Computed values

| Compound | Symmetry | Method | Remark | ΔH_mix relative to NbCoNiSi2 (I-4m2) and NbCoPtSi2 (I-4m2) [meV/atom] |
|---|---|---|---|---|
| Nb2Co2NiPtSi4 | C222 | DFT-PBE | doubtful: it includes the strain energy of another functional's geometry | -3.384 |